SiBr₂N(CH₃)₂(ads) → N(CH₃)₂(ads) + SiBr₂(ads) on Mo/Si-terminated t-MoSi₂(110) was studied in r2SCAN+rVV10//rev-vdW-DF2 (remark: not checked against measurements), where its reaction energy with each species adsorbed separately equals 0.03 eV.
Within RPBE//r2SCAN+rVV10, the reaction O-H* + Sn(OMe)4 → O-Sn(OMe)3* + MeOH (first ligand exchange) on hydroxylated rutile SnO2(110), with 4.7 terminal OH and 4.7 bridging OH per nm² (1.29 nm² cell) (remark: not checked against measurements; sensitive to the slab's thickness) is found to have a reaction energy ΔE, separated reactants → separated products, at the most favorable site found of -0.01 eV.
the reaction [CH3][N]1[SiH2]2[N]([CH3])[C]12[CH3]* → [CH3][N]1[SiH]2[N]([CH3])[C]12[CH3]* + H* on Ni/Si-terminated NiSi(010) (axes b < a < c) was studied in RPBE//rev-vdW-DF2 (remark: not checked against measurements; a bond is so stretched that an adsorbate may be little more than its pieces; a pose with a barely broken bond is lower), where its reaction energy with each species adsorbed separately equals -0.46 eV.
The reaction SiH2Cl* → SiH2* + Cl* (decomposition of an adsorbed fragment; the group's Cl moves to a surface Si atom that is three or more bonds from its site, and its Si atom bonds to a surface Si atom that is two bonds from its site) at the two atoms of one dimer (Si-SiH2Cl and Si-Cl) on otherwise clean Si(001)-2×1 at ε∥ = −3.0% (2.22 nm² cell) was studied in r2SCAN+rVV10 (remark: not checked against measurements; a state with two lone dangling bonds may have a lower, spin-polarized form; the reference surface relaxed to a lower form), where its reaction energy, E(products) − E(reactants) equals -0.53 eV.
Within r2SCAN+rVV10//rev-vdW-DF2, the conversion of adsorbed HCOOH to adsorbed HCOO plus adsorbed hydrogen on Rh(211) covered beforehand by 1.7 hfac per nm² (1.78 nm² cell, hfac: hexafluoroacetylacetonate) (remark: not checked against measurements; the layer has a lower arrangement that the search missed; the search may have missed a lower arrangement of the layer; the slab's lower magnetic state isn't used) is found to have a reaction energy with each species adsorbed separately of -0.75 eV.
Within RPBE//r2SCAN+rVV10, the reaction AsH2* + H* → AsH* + H2(g) (elimination from an adsorbed fragment; the group's H leaves with the other site's H) at two bonded surface atoms (Ge-AsH2 and Ge-H) on otherwise H-covered Ge(110) (1.36 nm² cell) (remark: not checked against measurements) is found to have an E_rxn to the isolated products, best site sampled of 1.03 eV.
Within rev-vdW-DF2, the reaction NiCl2* → NiCl* + Cl* on Al/Ni-terminated NiAl(110) precovered with 3.2 CH3CH(CH2)CH3 per nm² (0.94 nm² cell) (remark: this method puts whole depositions too far uphill; it may split as it lands) is found to have a reaction energy with each species adsorbed separately of -0.26 eV.
Cl elimination from adsorbed SiHCl₃ to adsorbed SiHCl₂ on Si-terminated IrSi(011) (lattice axes b < a < c) carrying 7.6 preadsorbed Si/nm² (1.57 nm² cell) was studied in optB88-vdW//rev-vdW-DF2 (remark: not checked against measurements; the surface itself rearranges; a pose with a barely broken bond is lower; an adsorbed state may be short-lived), where its reaction energy with each species adsorbed separately equals -1.02 eV.
the dissociation of adsorbed CHC into adsorbed CH and adsorbed carbon on the Si-terminated HfSi(210) surface (axis setting b < c < a) was studied in rev-vdW-DF2 (remark: not checked against measurements; the surface itself rearranges), where its reaction energy with each species adsorbed separately equals 0.26 eV.
the reaction Mo(NH3)I2* → Mo(NH2)I2* + H* on Mo/N-terminated β-Mo2N(001) was studied in r2SCAN+rVV10//rev-vdW-DF2 (remark: this method puts whole depositions too far uphill; the program warned about an electronic state), where its reaction energy with each species adsorbed separately equals -0.75 eV.
the reaction Zr(CH3O)(MeCp)2(CH2)* → Zr(CH3O)(MeCp)2* + CH2* on Si-terminated ZrSi2(021) (axes c < a < b) was studied in rev-vdW-DF2 (remark: this method puts whole depositions too far uphill), where its reaction energy with each species adsorbed separately equals -0.02 eV.
The reaction La-O + HBr → La-Br + H-O of one molecule with one La-O bond in amorphous La2O3 (at one 2.36 Å bond picked for a low product, with the attacked La bonded to 6 O, and the leaving O to 3 La at angles of 105° and 114° to the bond) was studied in rev-vdW-DF2 on r2SCAN+rVV10 geometries (remark: the same calculation in r2SCAN+rVV10 missed its lab check on reaction energies; a learned potential made the glass; other bonds change too; the search is unsure in glasses with a metal; the molecule falls apart with no barrier; the attacked bond doesn't fully break), where its energy change on reaction, starting from the free gas and the gas-free glass (negative when favoured) equals -2.51 eV.
the elementary step SiClI₃* → SiClI₂* + I* at the Co/Si-terminated (110) surface of CoSi₂ was studied in RPBE//rev-vdW-DF2 (remark: not checked against measurements), where its reaction energy with each species adsorbed separately equals -1.30 eV.
Within rev-vdW-DF2, the reaction WOI3* → WI3* + O* on W(110) (remark: this method puts whole depositions too far uphill; a bond is so stretched that an adsorbate may be little more than its pieces) is found to have a reaction energy with each species adsorbed separately of -0.73 eV.
The etch step (*O)3SiF + HCl(g) + NH3(g) → (*O)2SiClF + *OH + NH3(g) (HCl breaking the Si-O back bond, with NH3 as the proton's relay) on hydroxylated (101) face of α-cristobalite (SiO₂) bearing 4.9 Q³ silanols per nm² (1.63 nm² cell) was studied in r2SCAN+rVV10 (remark: not checked against measurements; the product is barely a minimum), where its energy of the adsorbed products relative to the separated reactants equals 0.06 eV.
the elementary step AlClF* → AlCl* + F* at the Al/Ru-terminated (110) surface of RuAl was studied in rev-vdW-DF2 (remark: this method puts whole depositions too far uphill), where its reaction energy with each species adsorbed separately equals 0.57 eV.
the reaction PtF2* + H* → PtF* + HF* on Pt(111) was studied in r2SCAN+rVV10//rev-vdW-DF2 (remark: this method puts whole depositions too far uphill), where its reaction energy with each species adsorbed separately equals -0.17 eV.
Within optB88-vdW//rev-vdW-DF2, the reaction HfH(cyclo[CCHCHCHCH])Cl* → HfH(cyclo[CCHCHCHCH])* + Cl* on Hf/N-terminated HfN(100) (remark: this method puts whole depositions too far uphill) is found to have a reaction energy with each species adsorbed separately of 0.63 eV.
Within optB88-vdW//rev-vdW-DF2, the reaction Ti(N(CH3)2)4* + H* → Ti(N(CH3)2)3* + HN(CH3)2* on Si/Ti-terminated C54-TiSi2(131) (axes a < b < c) (remark: this method puts whole depositions too far uphill) is found to have a reaction energy with each species adsorbed separately of -1.79 eV.
The reaction Te-O + HF → Te-F + H-O of one molecule with one Te-O bond in vitreous TeO₂ (at one 1.99 Å bond picked as typical, with the attacked Te bonded to 4 O, and the leaving O to 2 Te at an angle of 126° to the bond) was studied in r2SCAN+rVV10 (remark: this method missed its lab check on reaction energies; a learned potential made the glass; other bonds change too; the molecule splits at another bond first; the attacked bond doesn't fully break), where its energy change on reaction, starting from the free gas and the gas-free glass (negative when favoured) equals 0.46 eV.
Within rev-vdW-DF2, the reaction C2* → 2 C* on Al/Co-terminated CoAl(110) precovered with 3.3 I per nm² (0.91 nm² cell) (remark: not checked against measurements) is found to have a reaction energy with each species adsorbed separately of -0.23 eV.
Within optB88-vdW//rev-vdW-DF2, the reaction N2H4* → NH2NH* + H* on Ir(111) precovered with 1.2 (EtCp) per nm² (1.61 nm² cell) (remark: not checked against measurements) is found to have a reaction energy with each species adsorbed separately of 0.00 eV.
Within r2SCAN+rVV10//rev-vdW-DF2, the reaction Ru(acac)2(CO)2* → Ru(acac)2(CO)* + CO* on Ru(10-15) (acac: acetylacetonate) (remark: this method puts whole depositions too far uphill) is found to have a reaction energy with each species adsorbed separately of -2.45 eV.
the reaction CH3OH* → CH3* + OH* on Mo(321) precovered with 1.8 acac per nm² (1.67 nm² cell, acac: acetylacetonate) was studied in r2SCAN+rVV10//rev-vdW-DF2 (remark: not checked against measurements; the layer has a lower arrangement that the search missed), where its reaction energy with each species adsorbed separately equals -2.48 eV.
Within RPBE//r2SCAN+rVV10, the etch step *OH + *OH → *O + H2O(g) (H2O forming from OH and a neighbouring OH; once the site has reacted with 2 HCl) on adsorbate-free bixbyite Y₂O₃(111) (1.94 nm² cell) (remark: not checked against measurements; other bonds change too; the initial surface may have a lower form) is found to have a reaction energy (to the separated products, at the best site found) of 2.31 eV.
Within r2SCAN on r2SCAN+rVV10 geometries, the reaction Ge-S + H2S → Ge-SH + H-S of one molecule with one Ge-S bond in vitreous GeS₂ (at one 2.21 Å bond picked as typical, with the attacked Ge bonded to 4 S, and the leaving S to 2 Ge at an angle of 98° to the bond) (remark: the same calculation in r2SCAN+rVV10 missed its lab check on reaction energies; a learned potential made the glass) is found to have an energy change on reaction, starting from the free gas and the gas-free glass (negative when favoured) of 0.97 eV.
Within HSE06-D3(BJ)//r2SCAN+rVV10 with a ωB97M-V cluster correction, the etch step (*Ge)GeCl3 → *GeCl + GeCl2(g) (GeCl2 leaving; once the site has reacted with 2 HCl) on chlorine-passivated Si₀.₅Ge₀.₅(100)-2×1 surface with a single Cl bonded to every dimer atom (at the Ge that starts bonded to Cl at 2.15, Cl at 2.15, Cl at 2.16 and Ge at 2.49 Å, whose 2.15 Å bond breaks, whose 2.49 Å bond breaks, 1.22 nm² cell) (remark: not checked against measurements; includes the strain of a crowded layer; may include the relief of strain in an etched pit; one random arrangement of the alloy) is found to have an energy change to the adsorbed products prior to desorption of -0.04 eV.
Within ωB97M-V//r2SCAN+rVV10, the etch step Cl2(g) → Cl (on 1 O and 1 Ti) + Cl (on 1 Ti), with the surface's Ti-O parted (Cl2 breaking its Cl-Cl bond) on bare anatase TiO2(001) (1.28 nm² cell) (remark: not checked against measurements; the surface is metastable, as it has a lower form) is found to have a reaction energy referenced to the separated reactants of -1.10 eV.
Within RPBE//rev-vdW-DF2, SiH₃Cl* dissociation into SiH₂Cl* and H* on the Si-terminated (112) surface of tetragonal WSi₂ with 12.1 preadsorbed F atoms per nm² (1.24 nm² cell) (remark: not checked against measurements; the surface itself rearranges; an adsorbed state may be short-lived; the layer rearranges into a higher form than its reference, and a lower one may exist; the layer has a lower arrangement that the search missed; the search may have missed a lower arrangement of the layer; may include a further rebuilding of the surface) is found to have a reaction energy with each species adsorbed separately of 0.08 eV.
Within RPBE//r2SCAN+rVV10, the reaction O-H* + GaMe2(OiPr) → O-GaMe(OiPr)* + CH4 (first ligand exchange) on hydroxylated β-Ga₂O₃(010) with 5.8 terminal and 5.8 bridging OH/nm² (1.37 nm² cell) (remark: not checked against measurements; a surface atom is also pulled from its site; other bonds change too) is found to have a net reaction energy including product desorption, from separated reactants to separated products of -0.91 eV and a desorption energy of the gas-phase product of -0.08 eV.
Within r2SCAN+rVV10//rev-vdW-DF2, the elementary step SiH₂Cl₂(ads) → SiH₂Cl(ads) + Cl(ads) on Ni-terminated δ-Ni₂Si(100) (cell axes b < a < c) at Ni precoverage of 22.9 nm⁻² (1.05 nm² cell) (remark: not checked against measurements; may include the slab's own magnetism; an adsorbed state may be short-lived; it may split as it lands) is found to have a reaction energy with each species adsorbed separately of -2.38 eV.
The reaction Ge-O + HCl → Ge-Cl + H-O of one molecule with one Ge-O bond in vitreous GeO₂ (at one 1.74 Å bond picked for a low product, with the attacked Ge bonded to 4 O, and the leaving O to 2 Ge at an angle of 136° to the bond) was studied in r2SCAN+rVV10 (remark: this method missed its lab check on reaction energies; a learned potential made the glass; the attacked bond doesn't fully break), where its energy change on reaction, starting from the free gas and the gas-free glass (negative when favoured) equals -1.00 eV.